We ran r²SCAN+rVV10 on an Au dopant on a Ni site in MgTiNi₄ [F-43m] (substitution level 1/16) and found that its substitutional energy is 0.4 eV.
We ran WC on orthorhombic dibarium silicate (remark: doubtful: it includes the strain energy of another functional's geometry) and found that its formation energy is -3.2 eV/atom. When it is measured, the formation enthalpy is -2287.8 kJ/mol (298 K).
We ran r²SCAN-L on Ti₃Mo₂Ni [P4/mmm] and found that its density of states within about 0.4 eV of the Fermi energy is 1.114 states/eV per atom.
When MgYAg₆ [C2/m] is calculated with r²SCAN+SOC, the density of states within about 0.4 eV of the Fermi energy is 0.365 states/eV per atom.
When a neutral As interstitial in In5NAs4 [I-4] (30-atom cell) is calculated with BEEF-vdW, the theoretical energy of the lowest unoccupied state relative to the highest occupied state is 0.000 eV.
We ran DFT (PBEsol) on Ir₄P₅N₃ [P1] (remark: doubtful: the gap is so narrow that the bands may be inverted) and found that its electron effective mass is 1.32 m_0.
When CaZnAsH [Cmc2₁] is calculated with DFT (PBEsol), the theoretical band-gap energy is 0.8 eV.
When SrLaAs2O8 [I-4] is calculated with PBEsol+D3(BJ), the density of states within about 0.4 eV of the Fermi energy is 0.759 states/eV per atom.
When Mo4Cr3 [I4/mmm] is calculated with DFT (r2SCAN), the atomic volume is 14 Å³ per atom.
When La₂Au₆Al (11-20) [P-3m1] (12.5 Å thick) is calculated with DFT (PBEsol), the work function Φ is 4.3 eV.
We ran HSEsol on neutral Cr on the Pd site in a sheet of CrPd₂O₆ (27-atom simulation cell) (remark: doubtful) and found that its valence band maximum below the vacuum level is 9.1 eV.
When Sn₂F₃Cl [P2₁3] is calculated with hybrid DFT (HSE06), the length of lattice vector a is 7.956 Å.
When In₄Ga₃Te₆Se [P-1] is calculated with DFT (r2SCAN), the length of lattice vector a is 4.310 Å, the b is 9.476 Å and the c lattice constant is 10.42 Å.
When MgZrIrIn [F-43m] is calculated with DFT (PBEsol), the lowest zone-center optical phonon frequency (negative if imaginary) is 129.7 cm^-1.
We ran DFT (r2SCAN) on ordered NbMo₀.₂₅W₀.₇₅B [Cm] and found that its density ρ is 11.38 g/cm^3, its mean nearest-neighbour distance is 2.260 Å, its length of lattice vector a is 6.518 Å, its b is 6.354 Å, its c lattice constant is 7.659 Å and its lattice angle β of the conventional cell is 102.2 °.
When neutral In on the Ag site (site 1 of 2) in Ag₂In [Pnma] (24-atom simulation cell) is calculated with DFT (r2SCAN), the density of states within about 0.4 eV of the Fermi energy is 0.294 states/eV per atom.
We ran HISS on ordered BeHg₀.₅Zn₀.₅Te₂ (11-20) [P3m1] (10.4 Å thick) and found that its valence band maximum below the vacuum level is 5.7 eV.
We ran SG4 on Nb4Si4Bi3Sb [I4mm] (remark: doubtful: it includes the strain energy of another functional's geometry) and found that its excess enthalpy over a mechanical mixture of P4/nmm NbSiSb and P4/nmm NbSiBi is 6.409 meV per atom.
We ran hybrid DFT (HSE06) on Sb substituting for Si in CaZrSi2O7 [C2] (1 in 6) and found that its substitutional energy is 6.9 eV.
When the (010) surface of BaHOBr [Pnma] (6.5 Å film) is calculated with DFT (LDA), the EA is 2.0 eV.
When Sc₅SbSe₄ [Immm] is calculated with DFT (r2SCAN), the length of lattice vector a is 3.924 Å, the b is 5.567 Å, the c lattice constant is 19.60 Å, the density ρ is 5.139 g/cm^3, the mean nearest-neighbour distance is 2.744 Å and the minimum atomic pair distance r_min is 2.725 Å.
We ran hybrid DFT (HSE06) on the (001) surface of FePt2 [I4/mmm] (17.0 Å film) and found that its density of states within about 0.2 eV of the Fermi energy is 0.405 states/eV per atom, its spin polarization around the Fermi energy is -31.89 % and its max. atomic spin moment ms is 3.534 Bohr magnetons.
We ran DFT (r2SCAN) on the (100) surface of MnFeCoNi [I-4m2] (3.5 Å film) (remark: doubtful: it includes the strain energy of another functional's geometry) and found that its γ_surf is 1.7 J/m^2.
When the (001) surface of CaPtGa2 [Cmcm] (6.9 Å film) is calculated with hybrid DFT (HSE06) (remark: doubtful: it includes the strain energy of another functional's geometry), the γ_surf is 1.1 J/m^2.
When RuIr₂Co (110) [P4/mmm] (3.8 Å thick) is calculated with optPBE-vdW (remark: doubtful), the net magnetic moment μ is 0.3 μ_B/atom.
We ran r²SCAN+D3(BJ) on a neutral S-site vacancy (site 5 of 8) in ordered Hf₀.₅Zr₀.₂₅Ti₀.₂₅S₂ [P3m1] (36-atom supercell, referenced to the pure elements) and found that its formation energy is 4.5 eV.
We ran hybrid DFT (HSE06) on Ca₃Pd₂Ag (110) [P4/mmm] (5.0 Å thick) and found that its density of states within about 0.2 eV of the Fermi energy is 0.404 states/eV per atom.
We ran rVV10 on V3S2 [I4/mmm] and found that its lowest zone-center optical phonon frequency (negative if imaginary) is 80.68 cm^-1.
We ran mBEEF on Hf₂Nb₂VC₅ [R-3m] and found that its density of states within about 0.4 eV of the Fermi energy is 0.311 states/eV per atom.
When a neutral Sc interstitial in ScFe₂SnO₆ [R3] (40-atom simulation cell) is calculated with hybrid DFT (HSE06), the net magnetic moment of the simulation cell (spin only) is 1 Bohr magnetons.
We ran DFT (r2SCAN) on a neutral Ti vacancy in Ti2IrRh9 [P4/mmm] (48-atom cell) and found that its density of states within about 0.4 eV of the Fermi energy is 0.914 states/eV per atom.
We ran DFT (PBEsol) on a Ca dopant on a Mg site (site 2 of 2) in MgS (magnesium sulphide) [Pmmn] (substitution level 1/24) and found that its substitutional energy is -0.8 eV.